| crystal | space group | case | theory | remark | result |
|---|---|---|---|---|---|
| YLu7C3N | Cm | - | r2SCAN meta-GGA | - | average volume per atom 20.3 A^3/atom |
| FeCo3Pd3 | Imm2 | (100) surface, 4.0 Å film | HSE06 hybrid DFT | - | theoretical band gap E_g 0.00 eV |
| BaAg2SnS2Se2 | C2 | (100)-oriented surface, 12.3 Å film | HSE06 hybrid DFT | - | valence band maximum below the vacuum level 5.45 eV |
| HfNbCoSi2 (hafnium niobium cobalt silicide) | C2/m | - | r2SCAN+rVV10 | - | density of states N(E) averaged over approximately E_F ± 0.2 eV 0.532 states/eV per atom |
| PtNiCu6 intermetallic | C2/m | - | EAM (force field) | without LO-TO splitting | highest-frequency Γ mode without LO–TO splitting 287 1/cm |
| Hf3Zr3TiN7 | I4mm | - | r2SCAN meta-GGA | - | density of states N(E) averaged over approximately E_F ± 0.4 eV 0.336 states/eV per atom |
| Ca2CoC (calcium cobalt carbide) | I-42d | - | r2SCAN+SOC | - | density of states N(E) averaged over approximately E_F ± 0.4 eV 0.586 states/eV per atom |
| LaAuO (lanthanum gold oxide) | R-3m | (11-20)-oriented surface, 8.1 Å film | SCAN+rVV10 | - | theoretical min. direct gap 1.548 eV |
| TiSnS2Se2 | Imm2 | (110)-oriented surface, 5.1 Å film | HSE06 hybrid DFT | - | theoretical band gap E_g 0.00 eV |
| Mn27Co2 | Cm | far pair | r2SCAN meta-GGA | doubtful | density of states N(E) averaged over approximately E_F ± 0.4 eV 0.748 states/eV per atom; spin polarization near E_F -3.69 %; M_tot per cell 26.92 μB; maximum spin magnetic moment on a single atom 3.856 μB; defect pairing energy (negative when pairing is favourable) -1.037 eV |
| Y3Rh2AuIn3 intermetallic | P31m | neutral V(Rh), 27-atom cell | DFT (PBEsol) | - | density of states N(E) averaged over approximately E_F ± 0.4 eV 0.644 states/eV per atom |
| Sc2RhGa3 | P63/mmc | Zn substituting for Ga, 1 in 18 | r2SCAN meta-GGA | - | substitutional energy 0.29 eV |
| Pt2S3Se | C2/m | atomically thin sheet, 1 layer | HSE06+D3 | - | valence band maximum below the vacuum level 6.62 eV |
| Pt2Cu intermetallic | Pnma | (001)-oriented surface, 16.2 Å film | DFT (PBEsol) | - | density of states N(E) averaged over approximately E_F ± 0.2 eV 0.919 states/eV per atom |
| BaV2O6 (barium vanadium oxide) | P21/c | (010)-oriented surface, 7.9 Å film | HSE06 hybrid DFT | - | valence band maximum below the vacuum level 7.46 eV |
| Ta2VO6 | P42/mnm | Ti substituting for V, 1 in 4 | DFT (PBEsol) | not the ground state; doubtful: the moment doesn't fit the electron count, so bands are partly filled on this k-mesh | M_tot per cell 9.637 μB; maximum spin magnetic moment on a single atom 1.895 μB |
| In4GaAsSb4 | Imm2 | - | PET-MAD-S 1.6 (machine-learned potential) | - | average volume per atom 32.4 A^3/atom |
| CaAu2GaGe | P4/nmm | neutral Au-on-Ca antisite, 30-atom cell, from the pure elements | HSE06 hybrid DFT | doubtful: it includes the strain energy of another functional's geometry | formation energy 3.45 eV |
| SmZn2Al2 intermetallic | I4/mmm | (100)-oriented surface, 8.3 Å film | DFT (PBEsol) | not the ground state | WF 3.91 eV |
| YClBr2 | C2/m | atomically thin sheet, 3 layers | rVV10 | - | theoretical band gap E_g 3.67 eV |
| SrAu4CuGa2 intermetallic | R-3m | (10-10)-oriented surface, 5.1 Å film | r2SCAN meta-GGA | doubtful | density of states N(E) averaged over approximately E_F ± 0.2 eV 0.410 states/eV per atom |
| M-type GdTaO4 | C2/c | Hf substituting for Gd, 1 in 4 | DFT (PBEsol) | - | a-axis length 6.889 Å; cell parameter along the b axis 10.86 Å; length of lattice vector c 5.044 Å; mean dopant-site bond length (CN = 8) 2.226 Å; atomic volume change ΔΩ/Ω_0 -3.327 % |
| SnTe2 (tin telluride) | P-3m1 | (10-11)-oriented surface, 9.3 Å film | HSE06 hybrid DFT | - | density of states N(E) averaged over approximately E_F ± 0.2 eV 0.666 states/eV per atom |
| MnPt5Ni6 intermetallic | Cmmm | (010)-oriented surface, 5.6 Å film | r2SCAN meta-GGA | doubtful | WF 4.89 eV |